DFT results

Ti3P4 (Pnma)
functional: TASK
near-Fermi-level density of states (DOS, window half-width ≈ 0.4 eV): 0.386 states/eV per atom

Hf2ZrIr6Pt3 (C2/m)
functional: SCAN+rVV10
near-Fermi-level density of states (DOS, window half-width ≈ 0.4 eV): 0.388 states/eV per atom
ΔE_mix vs. P4/mmm ZrIr2Pt and P4/mmm HfIr2Pt: 0.872 meV per atom

Ga-Al-Bi compound Ga6AlBi7 (R3m, rhombohedral)
functional: DFT-r2SCAN
near-Fermi-level density of states (DOS, window half-width ≈ 0.4 eV): 0.083 states/eV per atom

Zr-Sc-Ru-Pd compound Zr3Sc3Ru2Pd4 (I4/mmm, tetragonal)
functional: DFT-r2SCAN
near-Fermi-level density of states (DOS, window half-width ≈ 0.4 eV): 0.633 states/eV per atom

ordered Ge0.5Si4.5C (Pmm2, orthorhombic), +0.8% uniaxial strain along [100]
functional: revTPSS
near-Fermi-level density of states (DOS, window half-width ≈ 0.4 eV): 0.061 states/eV per atom

TaRh2 (P21/m)
functional: r2SCAN+D3(BJ)-ATM
near-Fermi-level density of states (DOS, window half-width ≈ 0.4 eV): 0.618 states/eV per atom

La6Sb3Se2S (C2/m, monoclinic), -1.5% uniaxial strain along [010]
functional: DFT-r2SCAN
near-Fermi-level density of states (DOS, window half-width ≈ 0.4 eV): 0.443 states/eV per atom
E_strained − E_unstrained: 3.489 meV per atom
uniaxial normal stress (compression negative): -2.455 GPa

hafnium silicide (Hf2Si) (I4/mcm, tetragonal)
functional: DFT-HSE06
remark: doubtful
near-Fermi-level density of states (DOS, window half-width ≈ 0.4 eV): 0.260 states/eV per atom

barium scandium zirconium oxide (Ba3Sc2ZrO9) (P-3m1, trigonal)
functional: AM05
near-Fermi-level density of states (DOS, window half-width ≈ 0.4 eV): 0.816 states/eV per atom

Rh-Sn compound Rh5Sn (Cmmm, orthorhombic)
functional: DFT (LDA)
near-Fermi-level density of states (DOS, window half-width ≈ 0.4 eV): 1.146 states/eV per atom

Nb-Ni-Rh-Al compound Nb2Ni3RhAl6 (I4mm, tetragonal)
functional: DFT-PBEsol
near-Fermi-level density of states (DOS, window half-width ≈ 0.4 eV): 0.482 states/eV per atom
VRH shear modulus G: 72.19 GPa
VRH-averaged elastic modulus E: 189.8 GPa
highest Gamma-point phonon wavenumber of the calculated cell: 362.0 cm^-1
ΔE_mix vs. P4/mmm NbNi2Al3 and P4/mmm NbRh2Al3: 16.86 meV per atom
Voigt-Reuss-Hill Poisson ratio ν_VRH: 0.314

zirconium tantalum boride (ZrTaB4) (P6/mmm, hexagonal), 1 + 1 superlattice
functional: DFT-HSE06
near-Fermi-level density of states (DOS, window half-width ≈ 0.4 eV): 0.197 states/eV per atom

Mg-Ti-Nb-Pb compound Mg6Ti2NbPb3 (C2/m, monoclinic)
functional: DFT-PBEsol
near-Fermi-level density of states (DOS, window half-width ≈ 0.4 eV): 0.710 states/eV per atom

WNb (P21/m)
functional: DFT-r2SCAN
near-Fermi-level density of states (DOS, window half-width ≈ 0.4 eV): 0.712 states/eV per atom
highest Gamma-point phonon wavenumber of the calculated cell: 266.5 cm^-1

TiNb2CoIr2Al6 (Cmmm)
functional: DFT (LDA)
near-Fermi-level density of states (DOS, window half-width ≈ 0.4 eV): 0.409 states/eV per atom

Fe-Pt-Ni compound FePtNi10 (C2/m, monoclinic)
functional: DFT-r2SCAN
near-Fermi-level density of states (DOS, window half-width ≈ 0.4 eV): 0.950 states/eV per atom
near-EF spin polarization: -69.69 %
largest atomic spin magnetic moment: 3.247 μB